Calculated properties

tetragonal InAlP₂ [P-4m2], uniaxial strain ∥ [001]: -3%, transverse dimensions constant / GLLB-SC / calculated band gap 2.8 eV; vs lab value: Al0.5In0.5P (alloy, F-43m): smallest direct gap = 2.61 eV (film, 6e+17 carriers per cm³, p-type cladding layer in laser structure, photoreflectance)
cubic perovskite BaTiO₃ / PBEsol+U / calculated band gap 2.1 eV; vs lab value: band gap = 3.41 eV (thermal gap from high-temperature equilibrium conductivity (above 600 C), conductivity minimum vs PO2)
Au3CdPb [P3m1] / DFT (r2SCAN) / calculated band gap 0.0 eV
orthorhombic BaAg₂ZrTe₄ [Cmm2], +3% axial strain in the [100] direction / DFT (r2SCAN) / calculated band gap 1.5 eV